DFT results

PET-MAD-S 1.6+D3(BJ) (machine-learned potential) gives rhombohedral PbSiCS [R3m] a C$_{11}$ of 91.62 GPa, a C$_{12}$ of 38.86 GPa, a C$_{13}$ of 4.78 GPa, a C$_{33}$ of 24.90 GPa and a C$_{44}$ of -1.45 GPa.
MACE-MPA-0 (machine-learned potential) predicts that trigonal Ba$_{2}$TiNbS$_{6}$ [P-3m1] has a C$_{11}$ of 85.67 GPa, a C$_{12}$ of 36.04 GPa, a C$_{13}$ of 28.85 GPa, a C$_{33}$ of 119.2 GPa and a C$_{44}$ of 0.32 GPa.